DFT results

Y₃OsO₇ in No. 20
functional: DFT (r2SCAN)
mean spins with what they induce (Os): 2.85 μB

VP₂O₇ in No. 4
functional: r2SCAN+U
mean spins with what they induce (V): 1 μB

V₆PdGa in No. 200
functional: DFT (r2SCAN)
remark: With all its spins parallel, the crystal lies 14 meV per spin above this order in r2SCAN, which is far less than in the model. So its spins don't follow the model, and none of these values can be relied on
mean spins with what they induce (V): 1.11 μB

V₃Mn₂Al₃ in No. 71
functional: DFT (r2SCAN)
mean spins with what they induce (Mn): 2.91 μB

Mg2MnO4 in Cmmm
functional: r2SCAN+U
mean spins with what they induce (Mn): 3 μB

CaIr(BO₃)₂ in No. 148
functional: DFT (r2SCAN)
mean spins with what they induce (Ir): 1 μB

BaFe₂Si₂ in No. 139
functional: DFT (r2SCAN)
remark: With all its spins parallel, the crystal lies 70 meV per spin above this order in r2SCAN, which is far less than in the model. So its spins don't follow the model, and none of these values can be relied on
mean spins with what they induce (Fe): 1.97 μB

KEu₂Cl₆ in No. 162
functional: r2SCAN+U
mean spins with what they induce (Eu): 6.48 μB

LaFe₂Al₉ in No. 191
functional: DFT (r2SCAN)
remark: With all its spins parallel, the crystal lies 15 meV per spin above this order in r2SCAN, which is far less than in the model. So its spins don't follow the model, and none of these values can be relied on
mean spins with what they induce (Fe): 0.54 μB

Tl₂MnPdBr₆ in No. 12
functional: r2SCAN+U+rVV10
mean spins with what they induce (Mn): 5 μB

Ba2MnTe3 in Pnma
functional: DFT (r2SCAN)
mean spins with what they induce (Mn): 4.93 μB

RhAs₂O₆ in No. 12
functional: DFT (r2SCAN)
mean spins with what they induce (Rh): 1 μB

K2MnCr2S6 in C2/m
functional: DFT (r2SCAN)
mean spins with what they induce (Mn): 3 μB
mean spins with what they induce (Cr): 3 μB

Li₂TlCrF₆ in No. 15
functional: r2SCAN+U
mean spins with what they induce (Cr): 3 μB

LaCrF6 in R-3m
functional: r2SCAN+U
mean spins with what they induce (Cr): 3 μB

MgMnN₂ in No. 166
functional: DFT (r2SCAN)
mean spins with what they induce (Mn): 2.87 μB

HfCoSi in No. 62
functional: DFT (r2SCAN)
mean spins with what they induce (Co): 0.81 μB

Tl₂MnGaO₆ in No. 1
functional: DFT (r2SCAN)
mean spins with what they induce (Mn): 4 μB

Rb₄K₂Fe₂O₅ in No. 12
functional: DFT (r2SCAN)
mean spins with what they induce (Fe): 3.91 μB

RaLaCuO₂(BO₃) in No. 100
functional: r2SCAN+U
mean spins with what they induce (Cu): 0.70 μB

Ti₂PtIn in No. 123
functional: DFT (r2SCAN)
mean spins with what they induce (Ti): 0.90 μB

SrNi3(CO3)4 in R32
functional: r2SCAN+U
mean spins with what they induce (Ni): 2 μB

SrVHO2 in P4/mmm
functional: DFT (r2SCAN)
mean spins with what they induce (V): 2 μB

CuSbBO₅ in No. 15
functional: r2SCAN+U
mean spins with what they induce (Cu): 1 μB